{"formula": "Ge(100)-2×1 surface saturated with H–Ge–Ge–SH dimers, all oriented the same way within a row", "case": "surface Ge atom (bonded to 4 Ge; 3.4 Å below the surface's top heavy atom; one of 8 alike)", "xc": "r²SCAN ΔSCF on r²SCAN+rVV10 geometries", "remark": "its lab check passed, but had no case like this; a 3p hole stands in for the 3d one", "Ge 3d5/2 ionization potential (IP, relative to vacuum, aligned to one experimental line) [eV]": 34.12, "ΔBE(Ge 3d5/2) vs. the substrate peak [eV]": -0.04, "Ge 3d5/2 CLS in the initial-state approximation, relative to the substrate peak [eV]": -0.07, "final-state contribution to the Ge 3d5/2 core-level shift relative to the substrate peak [eV]": 0.03}
{"formula": "(100) surface of Si₀.₅Ge₀.₅ with each dimer capped by OH at silicon and H at germanium, the groups alternating sides along the row", "case": "surface Ge atom (bonded to H, 2 Ge and Si, and to Mo of the adsorbate; 1.7 Å below the adsorbate-free surface's top heavy atom) beside reacted MoO2Cl2 (split into Cl2MoO (on Ge and H) and O (on Ge and Si)), θ = 0.82 nm⁻²", "xc": "HSE06 ΔSCF on r²SCAN+rVV10 geometries", "remark": "its lab check passed, but had no case like this; one random arrangement of the alloy; a 3p hole stands in for the 3d one; other products may be lower", "Ge 3d5/2 XPS peak position on a binding-energy scale zeroed at the adsorbate-free surface's vacuum level and calibrated with one measured line [eV]": 33.61, "ΔBE(Ge 3d5/2) vs. the substrate peak [eV]": 0.19}